Compound  System  Functional  Remark  Relative contribution of the named vibration to the band [%]
clean Ru(0001) surface  band of the rock of CH3 bonded to N (mixed with the antisymmetric N-C stretch of CH3 bonded to N; the 3rd highest in wavenumber of 3 such; 2 modes per cell) at the reacting site after the step SiMe3* → SiMe2* + Me* (earlier: SiMe3(NMe2) dissociates at its bond to NMe2), 1.0 nm² cell  r2SCAN+rVV10  the product may have lower forms  70
hydroxylated α-Al₂O₃(0001) surface with 15.3 bridging OH groups per nm²  band of the rock of CH2 bonded to C and Ru (mixed with the twist of CH2 bonded to C and Ru; rock of CH3 bonded to C; the highest in wavenumber of 3 such; one mode per cell) at the reacting site after the step Ru(dmbd)(CO)3 → Ru(dmbd)(CO)2* + CO (dmbd = 2,3-dimethylbutadiene), 1.4 nm² cell  r2SCAN+rVV10  the product may have lower forms  24
SiO₂(101) (α-cristobalite, 4.9 single silanols/nm²)  band of the Zr-Cl stretch of Cl bonded to Zr (one mode per cell) at the reacting site after the step Hf-O-H* + ZrCl4 → Hf-O-ZrCl3* + HCl (earlier: HfCl4 binds at O-H and loses Cl as HCl, then H2O replaces the grafted group's Cl with OH, releasing HCl (three times)), 1.6 nm² cell  r2SCAN+rVV10  the product may have lower forms; less sure, as it couples to atoms that were held  55
clean Ir(111) surface  band of the rock of CH3 bonded to C (mixed with the twist of CH2 bonded to C and Ir; the lower in wavenumber of 2 such; 2 modes per cell) at the reacting site before the step Et* + H* → C2H6 (earlier: C2H6 dissociates at a bond to H), 1.0 nm² cell  r2SCAN+rVV10  -  60